Task: estimate the ωB97M-V/SMD//B3LYP-D4 result for the first intermediate in the aqueous cleavage of the Si-O bond of SiF3-OAl(OH)3⁻ (a cluster model of a silicate of Al) by F⁻ (3 further explicit waters, etchant at 1 mol/L, associative path; at this point: adduct) (remark: continuum solvation is poor at so high a charge).
Answer: Si-O Wiberg bond order (bond to the leaving group) 0.79, intrinsic atomic orbital partial charge on the central silicon atom 2.02 e and leaving O atom charge (IAO) -1.08 e

Task: estimate the ωB97M-V/SMD//B3LYP-D4 result for the second intermediate in the aqueous cleavage of the Si-O bond of Si(OH)2-O in the ring Si(OH)2O(SiH2O)3 (a cluster model of SiO2) by HF2⁻ with NH4⁺ (3 further explicit waters, etchant at 1 mol/L, its parts already together, associative path; at this point: adduct).
Answer: Si-O Wiberg bond order (bond to the leaving group) 0.32, intrinsic atomic orbital partial charge on the central silicon atom 1.92 e, leaving O atom charge (IAO) -0.88 e and Wiberg bond order (WBO) of the new silicon–fluorine bond 0.53

Task: estimate the ωB97M-V/SMD//B3LYP-D4 result for the intermediate in the aqueous cleavage of the Si-O bond of SiH(GeH3)2-OH (a cluster model of SiGe) by HF with H3O⁺ (3 further explicit waters, etchant at 1 mol/L, its parts already together, associative path; at this point: adduct).
Answer: Si-O Wiberg bond order (bond to the leaving group) 0.17, intrinsic atomic orbital partial charge on the central silicon atom 0.76 e, leaving O atom charge (IAO) -0.75 e and Wiberg bond order (WBO) of the new silicon–fluorine bond 0.50

Task: estimate the ωB97M-V/SMD//B3LYP-D4 result for intermediate 3 for the OH⁻-mediated scission of the Si–O bond in Si(OH)2F–OSiH3 (model cluster for SiO2) in water (6 further explicit waters, etchant at 1 mol/L, associative path; at this point: adduct).
Answer: Si-O Wiberg bond order (bond to the leaving group) 0.52, intrinsic atomic orbital partial charge on the central silicon atom 1.90 e and leaving O atom charge (IAO) -1.02 e

Q: What does ωB97M-V/SMD//B3LYP-D4 give for the first intermediate (IM1) of the aqueous SiF3-OSiH3 + HF reaction (Si–O cleavage, SiO2 cluster model) (6 further explicit waters, etchant at 1 mol/L, associative path; at this point: adduct)?
A: The Si-O Wiberg bond order (bond to the leaving group) is 0.68, the intrinsic atomic orbital partial charge on the central silicon atom is 2.04 e and the leaving O atom charge (IAO) is -1.02 e.

Q: What does ωB97M-V/SMD//B3LYP-D4 give for the second transition state of H3PO4-aided water attack on the SiO2 model cluster Si(OSiH3)(OH)2-OH in aqueous solution (Si–O cleavage pathway) (3 further explicit waters, etchant at 1 mol/L, associative path; at this point: Si-O breaks and 2 H transfers)?
A: The Si-O Wiberg bond order (bond to the leaving group) is 0.36, the intrinsic atomic orbital partial charge on the central silicon atom is 1.89 e and the leaving O atom charge (IAO) is -0.69 e.

Q: What does ωB97M-V/SMD//B3LYP-D4 give for the second transition state in the aqueous cleavage of the Si-O bond of Si(OH)3-OSi(CH3)3 (a cluster model of a silylated oxide or low-k film) by F⁻ (3 further explicit waters, etchant at 1 mol/L, associative path; at this point: Si-O breaks)?
A: The Si-O Wiberg bond order (bond to the leaving group) is 0.15, the intrinsic atomic orbital partial charge on the central silicon atom is 1.96 e and the leaving O atom charge (IAO) is -1.03 e.

Task: estimate the ωB97M-V/SMD//B3LYP-D4 result for the second transition state in the aqueous cleavage of the Si-O bond of Si(OH)3-OH by water (helped by ethylenediamine) (3 further explicit waters, etchant at 1 mol/L, associative path; at this point: Si-O breaks and 2 H transfers).
Answer: Si-O Wiberg bond order (bond to the leaving group) 0.28, intrinsic atomic orbital partial charge on the central silicon atom 1.87 e and leaving O atom charge (IAO) -0.79 e

Task: estimate the ωB97M-V/SMD//B3LYP-D4 result for the TS2 structure for aqueous-phase Si–O scission of SiF3-OSi(OH)3 (a molecular model of SiO2) by the OH⁻ anion (1 further explicit water, etchant at 1 mol/L, associative path; at this point: Si-O forms).
Answer: Si-O Wiberg bond order (bond to the leaving group) 0.64, intrinsic atomic orbital partial charge on the central silicon atom 1.98 e, leaving O atom charge (IAO) -1.04 e and forming-bond Si–O Wiberg index 0.07

Task: estimate the ωB97M-V/SMD//B3LYP-D4 result for aqueous Si(C2H5)(CH3)2-OSiH3 (before any attack on the bond shown by the dash).
Answer: Si-O Wiberg bond order (bond to the leaving group) 0.70, intrinsic atomic orbital partial charge on the central silicon atom 1.58 e, leaving O atom charge (IAO) -1.01 e, highest occupied molecular orbital (HOMO) energy -9.858 eV and LUMO eigenvalue (state may have diffuse character) 1.042 eV

Q: What does ωB97M-V/SMD//B3LYP-D4 give for the third transition state in the aqueous cleavage of the Si-O bond of SiF-O at a corner of the prism Si6O9, on the edge between its two triangles, whose other corners bear H (a cluster model of SiO2) by HF2⁻ (3 further explicit waters, etchant at 1 mol/L, associative path; at this point: H transfer)?
A: The Si-O Wiberg bond order (bond to the leaving group) is 0.39, the intrinsic atomic orbital partial charge on the central silicon atom is 1.92 e and the leaving O atom charge (IAO) is -0.91 e.

Task: estimate the ωB97M-V/SMD//B3LYP-D4 result for the first transition state in the aqueous cleavage of the Si-O bond of Si(CH3)2(OH)-OSiH3 (a cluster model of a low-k organosilicate) by water (helped by NH3) (3 further explicit waters, etchant at 1 mol/L, associative path; at this point: Si-O forms and H transfer).
Answer: Si-O Wiberg bond order (bond to the leaving group) 0.53, intrinsic atomic orbital partial charge on the central silicon atom 1.65 e, leaving O atom charge (IAO) -1.01 e and forming-bond Si–O Wiberg index 0.34

Q: What does ωB97M-V/SMD//B3LYP-D4 give for the first transition state in the aqueous cleavage of the Si-O bond of Si(OH)2-O in the ring Si(OH)2O(SiH2O) (a cluster model of strained SiO2) by HO2⁻ (keeping its O-O bond) (3 further explicit waters, etchant at 1 mol/L, associative path; at this point: Si-O forms)?
A: The Si-O Wiberg bond order (bond to the leaving group) is 0.64, the intrinsic atomic orbital partial charge on the central silicon atom is 1.89 e, the leaving O atom charge (IAO) is -1.03 e and the forming-bond Si–O Wiberg index is 0.09.

Q: What does ωB97M-V/SMD//B3LYP-D4 give for the first intermediate in the aqueous cleavage of the Si-O bond of SiF3-OSi(OH)3 (a cluster model of SiO2) by H3PO4 (4 further explicit waters, etchant at 1 mol/L, associative path; at this point: adduct)?
A: The Si-O Wiberg bond order (bond to the leaving group) is 0.67, the intrinsic atomic orbital partial charge on the central silicon atom is 2.03 e and the leaving O atom charge (IAO) is -1.02 e.

Task: estimate the ωB97M-V/SMD//B3LYP-D4 result for the second saddle point on the path by which water cleaves the Si–O bond of the SiO2 model compound Si(OH)2F-OSiH3 in aqueous solution (no further explicit waters, etchant at 1 mol/L, associative path; at this point: Si-O breaks and H transfer).
Answer: Si-O Wiberg bond order (bond to the leaving group) 0.40, intrinsic atomic orbital partial charge on the central silicon atom 1.96 e and leaving O atom charge (IAO) -0.96 e

Task: estimate the ωB97M-V/SMD//B3LYP-D4 result for the first transition state in the aqueous cleavage of the Si-O bond of Si(OH)3-OB(OH)2 (a cluster model of borosilicate glass) by two HF (3 further explicit waters, etchant at 1 mol/L, its parts already together, associative path; at this point: Si-F forms and 3 H transfers).
Answer: Si-O Wiberg bond order (bond to the leaving group) 0.62, intrinsic atomic orbital partial charge on the central silicon atom 1.93 e, leaving O atom charge (IAO) -0.87 e and forming-bond Si–F Wiberg index 0.20

Task: estimate the ωB97M-V/SMD//B3LYP-D4 result for the first intermediate in the aqueous cleavage of the Si-O bond of SiF3-OHf(OH)3 (a cluster model of a silicate of Hf) by acid hydrolysis with H3O⁺ (3 further explicit waters, etchant at 1 mol/L, associative path; at this point: adduct).
Answer: Si-O Wiberg bond order (bond to the leaving group) 0.72, intrinsic atomic orbital partial charge on the central silicon atom 1.99 e and leaving O atom charge (IAO) -0.91 e

Q: What does ωB97M-V/SMD//B3LYP-D4 give for the third transition state in the aqueous cleavage of the Si-O bond of SiF3-OHf(OH)3 (a cluster model of a silicate of Hf) by HF (3 further explicit waters, etchant at 1 mol/L, associative path; at this point: Si-O forms)?
A: The Si-O Wiberg bond order (bond to the leaving group) is 0.59, the intrinsic atomic orbital partial charge on the central silicon atom is 2.05 e, the leaving O atom charge (IAO) is -0.83 e and the forming-bond Si–O Wiberg index is 0.06.

Q: What does ωB97M-V/SMD//B3LYP-D4 give for the first intermediate in the aqueous cleavage of the Si-O bond of Si(NH2)2(OH)-OSiH3 (a cluster model of silicon oxynitride) by two HF (3 further explicit waters, etchant at 1 mol/L, its parts already together, associative path; at this point: adduct)?
A: The Si-O Wiberg bond order (bond to the leaving group) is 0.67, the intrinsic atomic orbital partial charge on the central silicon atom is 1.86 e, the leaving O atom charge (IAO) is -1.03 e and the Wiberg bond order (WBO) of the new silicon–fluorine bond is 0.49.

Task: estimate the ωB97M-V/SMD//B3LYP-D4 result for the third intermediate in the aqueous cleavage of the Si-O bond of Si(NH2)2(OH)-OSiH3 (a cluster model of silicon oxynitride) by H2F3⁻ (3 further explicit waters, etchant at 1 mol/L, associative path; at this point: adduct).
Answer: Si-O Wiberg bond order (bond to the leaving group) 0.60, intrinsic atomic orbital partial charge on the central silicon atom 1.86 e and leaving O atom charge (IAO) -1.03 e

Q: What does ωB97M-V/SMD//B3LYP-D4 give for Int-1 of the acidic (H3O⁺) hydrolysis of Si–O in the SiO2 model cluster Si(OH)F2–OSiH3 (aqueous) (6 further explicit waters, etchant at 1 mol/L, associative path; at this point: adduct)?
A: The Si-O Wiberg bond order (bond to the leaving group) is 0.67, the intrinsic atomic orbital partial charge on the central silicon atom is 1.98 e and the leaving O atom charge (IAO) is -1.01 e.

Q: What does ωB97M-V/SMD//B3LYP-D4 give for the intermediate in the aqueous cleavage of the Si-O bond of Si(OH)3-OH by F⁻ (no further explicit waters, etchant at 1 mol/L, associative path; at this point: adduct)?
A: The Si-O Wiberg bond order (bond to the leaving group) is 0.68, the intrinsic atomic orbital partial charge on the central silicon atom is 1.91 e, the leaving O atom charge (IAO) is -0.94 e and the Wiberg bond order (WBO) of the new silicon–fluorine bond is 0.44.

Task: estimate the ωB97M-V/SMD//B3LYP-D4 result for the second transition state in the aqueous cleavage of the Si-O bond of Si(OH)F2-OH by F⁻ (3 further explicit waters, etchant at 1 mol/L, associative path; at this point: 2 H transfers).
Answer: Si-O Wiberg bond order (bond to the leaving group) 0.45, intrinsic atomic orbital partial charge on the central silicon atom 2.02 e and leaving O atom charge (IAO) -0.76 e

Q: What does ωB97M-V/SMD//B3LYP-D4 give for the second intermediate in the aqueous cleavage of the Si-O bond of Si(CH3)(OH)2-OSiH3 (a cluster model of a low-k organosilicate) by HF (4 further explicit waters, etchant at 1 mol/L, associative path; at this point: adduct)?
A: The Si-O Wiberg bond order (bond to the leaving group) is 0.33, the intrinsic atomic orbital partial charge on the central silicon atom is 1.84 e, the leaving O atom charge (IAO) is -0.86 e and the Wiberg bond order (WBO) of the new silicon–fluorine bond is 0.52.

Task: estimate the ωB97M-V/SMD//B3LYP-D4 result for the second transition state in the aqueous cleavage of the Si-O bond of Si(OH)2F-OSi(OH)3 (a cluster model of SiO2) by HF2⁻ (4 further explicit waters, etchant at 1 mol/L, associative path; at this point: Si-O breaks and H transfer) (remark: the vibrations don't confirm a saddle).
Answer: Si-O Wiberg bond order (bond to the leaving group) 0.08, intrinsic atomic orbital partial charge on the central silicon atom 2.04 e and leaving O atom charge (IAO) -0.92 e

Q: What does ωB97M-V/SMD//B3LYP-D4 give for the fifth transition state in the aqueous cleavage of the Si-O bond of SiF3-OZr(OH)3 (a cluster model of a silicate of Zr) by water (3 further explicit waters, in pure water, associative path; at this point: Si-O breaks)?
A: The Si-O Wiberg bond order (bond to the leaving group) is 0.09, the intrinsic atomic orbital partial charge on the central silicon atom is 1.99 e and the leaving O atom charge (IAO) is -0.82 e.

Task: estimate the ωB97M-V/SMD//B3LYP-D4 result for the second transition state in the aqueous cleavage of the Si-O bond of Si(OH)F2-OH by HO2⁻ (keeping its O-O bond) (3 further explicit waters, etchant at 1 mol/L, associative path; at this point: Si-O breaks and H transfer).
Answer: Si-O Wiberg bond order (bond to the leaving group) 0.15, intrinsic atomic orbital partial charge on the central silicon atom 2.00 e and leaving O atom charge (IAO) -0.80 e

Q: What does ωB97M-V/SMD//B3LYP-D4 give for the second transition state in the aqueous cleavage of the Si-O bond of SiF3-OSi(OH)3 (a cluster model of SiO2) by water (no further explicit waters, etchant at 1 mol/L, associative path; at this point: H transfer)?
A: The Si-O Wiberg bond order (bond to the leaving group) is 0.44, the intrinsic atomic orbital partial charge on the central silicon atom is 2.08 e and the leaving O atom charge (IAO) is -0.96 e.

Q: What does ωB97M-V/SMD//B3LYP-D4 give for the first transition state of Si-O bond breaking in the aqueous etching of SiO2 by H3PO4 (modeled with the Si(OH)3-OSiH3 cluster) (4 further explicit waters, etchant at 1 mol/L, associative path; at this point: Si-O forms and H transfer)?
A: The Si-O Wiberg bond order (bond to the leaving group) is 0.66, the intrinsic atomic orbital partial charge on the central silicon atom is 1.90 e, the leaving O atom charge (IAO) is -1.03 e and the forming-bond Si–O Wiberg index is 0.22.

Q: What does ωB97M-V/SMD//B3LYP-D4 give for the intermediate in the aqueous cleavage of the Si-O bond of Si(CH3)2F-OSiH3 (a cluster model of a low-k organosilicate) by water (helped by H3PO4) (3 further explicit waters, etchant at 1 mol/L, associative path; at this point: adduct)?
A: The Si-O Wiberg bond order (bond to the leaving group) is 0.66, the intrinsic atomic orbital partial charge on the central silicon atom is 1.71 e and the leaving O atom charge (IAO) is -0.98 e.

Task: estimate the ωB97M-V/SMD//B3LYP-D4 result for the second intermediate in the aqueous cleavage of the Si-O bond of SiF3-OSiH3 (a cluster model of SiO2) by F⁻ (1 further explicit water, etchant at 1 mol/L, associative path; at this point: adduct).
Answer: Si-O Wiberg bond order (bond to the leaving group) 0.61, intrinsic atomic orbital partial charge on the central silicon atom 1.98 e and leaving O atom charge (IAO) -1.04 e

Q: What does ωB97M-V/SMD//B3LYP-D4 give for the third transition state in the aqueous cleavage of the Si-O bond of Si(OH)3-OB(OH)3⁻ (a cluster model of borosilicate glass) by H2F3⁻ (3 further explicit waters, etchant at 1 mol/L, associative path; at this point: Si-O breaks) (remark: continuum solvation is poor at so high a charge)?
A: The Si-O Wiberg bond order (bond to the leaving group) is 0.22, the intrinsic atomic orbital partial charge on the central silicon atom is 1.94 e and the leaving O atom charge (IAO) is -0.75 e.